| Crystal | Symmetry | System | Functional | Remark | Result | lab value |
|---|---|---|---|---|---|---|
| Al8P7As | R3, #146 | - | GGA-PBE | - | volume 19.4 Å^3/atom | - |
| hafnium zirconium titanium silicide HfZrTi2Si4 | Pmmm, #47 | - | GGA-PBEsol | - | volume 15.8 Å^3/atom | - |
| S | P3221, #154 | at 1.5 GPa | revPBE+D3 | - | calculated electronic band gap 1.36 eV | S (native sulfur, Fddd) at ambient pressure: band gap = 2.6 eV (approximate) |
| magnesium mercury sulfide MgHgS2 | R3m, #160 | - | r2SCAN meta-GGA | - | me* 0.14 m_e | - |
| tin hafnium selenide SnHf3Se8 | P-4, #81 | - | PET-MAD-S 1.6 (machine-learned potential) | - | volume 33.1 Å^3/atom | - |
| tin silicide Sn7Si9 | R3m, #160 | -3% biaxial strain in the (0001) plane | DFT-LDA | - | strain energy per atom 21.50 meV atom⁻¹; ⟨σ∥⟩ (tension positive) -4.453 GPa | - |
| AgCrSeTe | R3m, #160 | +3% biaxial strain in the (0001) plane, other dimensions held | GGA-PBE | doubtful: it includes the strain energy of another functional's geometry | strain energy per atom -13.30 meV atom⁻¹ | - |
| CuCrTiS4 | Imma | +1% biaxial strain in the (100) plane | GGA-PBEsol | - | calculated electronic band gap 0.00 eV | - |
| zirconium nickel silicide ZrNi3Si8 | C222, #21 | - | GGA-PBE | - | density of states within about 0.4 eV of the Fermi energy 0.483 states/eV per atom | - |
| hafnium vanadium oxide HfV3O8 | Cmmm, #65 | - | GGA-PBE | - | net magnetic moment μ 0.25 μ_B/atom | - |
| cadmium mercury zinc sulfide CdHgZn2S4 | P3m1, #156 | +3% biaxial strain in the (0001) plane, other dimensions held | r2SCAN meta-GGA | - | average nearest-neighbor distance ⟨dNN⟩ 2.437 Å; smallest first-neighbour distance of cadmium 2.546 Å; distance from cadmium to the furthest atom in its first coordination sphere 2.576 Å | - |
| lead zirconium tin oxide Pb2ZrSnO6 | P4mm, #99 | - | r2SCAN meta-GGA | - | calculated minimum vertical band gap 3.068 eV | - |